First-principles data

OH-terminated m-HfO2(-111) (terminal OH: 2.3 nm⁻², bridging OH: 2.3 nm⁻²), C atom (in C5MoO5; bonded to O and Mo; C-O 1.15 Å, C-Mo 1.97 Å) of the adsorbed product of the step Mo(CO)6 → Mo(CO)5* + CO, coverage 0.76 per nm² by r2SCAN ΔSCF on r2SCAN+rVV10 geometries (remark: its lab check passed, but had no case like this; the product may have lower forms) => C 1s BE (vs. E_vac of the adsorbate-free surface, one-point calibration to experiment) 291.53 eV
interstitial H in amorphous In-Zn oxide (In:Zn = 1:5), 150-atom sample no. 3 by r2SCAN (remark: a learned potential made the glass; not checked against measurements; the RPA puts such levels lower in energy) => (+1/-1) transition level below the conduction band minimum (most stable site for each charge state, hydride only for charge -1) -0.90 eV
reaction of adsorbed Al(N(CH3)2)2 with adsorbed RhCl(CO)2 to give adsorbed Al(N(CH3)2)2Cl and Rh(CO)2 on the Al/Rh-terminated (110) surface of RhAl by harmonic transition-state theory on RPBE//rev-vdW-DF2 => log10 of the forward rate coefficient in s⁻¹ per surface site at 200 °C, for unit coverages of the reactants 13.0, log10 of the forward rate coefficient in s⁻¹ per surface site at 300 °C, for unit coverages of the reactants 13.1, log10 of the forward rate coefficient in s⁻¹ per surface site at 400 °C, for unit coverages of the reactants 13.1, 300 °C reverse rate constant per site at unit coverages, log10(k/s⁻¹) 4.9
amorphous SiO2 with 4.1 Si-CH3 per nm², etch step (*O)2Si(CH3)2 + HCl(g) → (*O)SiCl(CH3)2 + *OH (HCl breaking the Si-O back bond), at the Si that starts bonded to O at 1.64, O at 1.65, C at 1.84 and C at 1.85 Å, whose 1.65 Å bond breaks, 1.45 nm² cell by r2SCAN+rVV10 (remark: one patch of a glass that a learned potential made; one site of one small amorphous model) => ZPE correction to Ea (adsorbed state → TS) 0.08 eV, zero-point energy correction to the TS energy with respect to the isolated reactants 0.12 eV, zero-point contribution to the adsorption energy of the reactant 0.04 eV
a-InGaZnO4 surface at a coverage of 6.9 OH/nm², band of the O-H stretch of OH bonded to Ga (one mode per cell), 1.2 nm² cell by PBEsol (remark: one small patch, and a learned potential made the glass) => mean internuclear distance r of the bonds taking part in the stretch 0.971 Å
hexagonal MoSi2, interstitial O, in the growth that favours it most, with chemical potentials relative to the elements of -4.29 eV for O by r2SCAN with HSE06 band edges (remark: an unsure finite-size correction; a lower state may be missing; not checked against measurements) => formation energy in the 0 charge state with the Fermi level at the valence band maximum 5.03 eV, formation energy in the -2 charge state with the Fermi level at the valence band maximum 5.95 eV, defect formation energy with EF halfway between the VBM and CBM 5.03 eV
HfZrO4 (Pc), Al on Zr's site next to interstitial H, polar orthorhombic phase, Hf and Zr in alternate (001) planes, charge -2 by r2SCAN (remark: such values missed their lab check, which had only other elements) => Zr 3d binding energy shift relative to defect-free bulk in the initial-state approximation (single atom 2.5 Å from the defect centre) -0.11 eV, Zr 3d binding energy shift relative to defect-free bulk in the initial-state approximation (single atom 2.8 Å from the defect centre) -0.43 eV, Zr 3d binding energy shift relative to defect-free bulk in the initial-state approximation (single atom 3.8 Å from the defect centre) -0.16 eV, Zr 3d binding energy shift relative to defect-free bulk in the initial-state approximation (single atom 6.2 Å from the defect centre) -0.42 eV
Mo (Im-3m), under a constant hydrostatic pressure of 8 GPa, in tension along [100], other stresses relaxed, stress and strain counted from the hydrostatic state by r2SCAN => bond length d of the most stretched Mo–Mo pair at a tensile strain of 0% 3.122 Å, bond length d of the most stretched Mo–Mo pair at a tensile strain of 1% 3.153 Å, bond length d of the most stretched Mo–Mo pair at a tensile strain of 2.5% 3.200 Å, bond length d of the most stretched Mo–Mo pair at a tensile strain of 5% 3.278 Å, bond length d of the most stretched Mo–Mo pair at a tensile strain of 7.5% 3.356 Å, bond length d of the most stretched Mo–Mo pair at a tensile strain of 10% 3.434 Å
Pt–Hg pair (neutral atoms, isolated), lowest electronic state found, head-on collision, by centre-of-mass energy by scalar-relativistic CCSD(T) (remark: not checked against measurements; lacks spin-orbit coupling, which matters here) => internuclear separation at closest approach for E = 1 eV 2.106 Å, internuclear separation at closest approach for E = 3 eV 1.991 Å, internuclear separation at closest approach for E = 10 eV 1.796 Å, internuclear separation at closest approach for E = 30 eV 1.571 Å, internuclear separation at closest approach for E = 100 eV 1.297 Å
Sc7Cl12 (R-3) by rev-vdW-DF2 (remark: has imaginary modes; its phonons are doubtful; open d shells are described poorly without a U) => maximum phonon frequency without non-analytical term correction (NAC) 326 1/cm, ZPE 0.034 eV per atom, molar vibrational entropy at 298 K (per mole of formula units) 598.9 J/(mol K)
the gas-phase ion-pair formation e⁻ + RhCp(NMe3) → Rh(NMe3)⁺ + Cp⁻ + e⁻ by ωB97M-V//ωB97X-D3(BJ) (remark: not checked against measurements; a ground state's spin is unsure) => thermodynamic threshold (T = 0 K) 7.23 eV
a-In–Ga–Zn–O with cation ratio In:Ga:Zn = 4:2:3, Ga atom (neighbours O at 1.80, 1.83, 1.85 and 1.86 Å; nearest metal Ga at 2.97 Å), defect-free, quenched sample 5 by HSE06 ΔSCF on r2SCAN geometries (remark: not checked against measurements; a learned potential made the glass) => Ga 2p chemical shift in binding energy, referenced to the average of all Ga sites in the defect-free film -0.61 eV